| Formula | Symmetry | Functional | Interband ε2 (0.5 eV) | Interband ε2 (0.75 eV) | Interband ε2 (1 eV) | Interband ε2 (1.25 eV) | Interband ε2 (1.5 eV) | Interband ε2 (2 eV) |
|---|---|---|---|---|---|---|---|---|
| BaIn | Cmcm | r²SCAN | 20 | 21 | 29 | 34 | 23 | 20 |